PBEsol ΔSCF on r2SCAN geometries gives the point defect La_Zr in zirconium orthosilicate in I4_1/amd, no. 141 (charge -1, atom: Zr with 8 O at 2.12 to 2.39 Å, 3.7 Å from the defect) (remark: such values missed their lab check, which had only other elements) a Zr 3d XPS chemical shift relative to the defect-free host of -0.27 eV.